Computed values

monoclinic NaOH(010), 5.1 Å film
functional: r2SCAN meta-GGA
conduction band minimum below the vacuum level: 1.35 eV

monoclinic Hg6SeTe5(010) (Cm), 6.8 Å film
functional: DFT-LDA
conduction band minimum below the vacuum level: 4.51 eV

zinc-blende AlP(110) (F-43m), 5.8 Å film
functional: DFT (PBE)
conduction band minimum below the vacuum level: 5.14 eV

SnPtS2Se2 (C2/m), sheet, 2 layers
functional: DFT-LDA
conduction band minimum below the vacuum level: 5.23 eV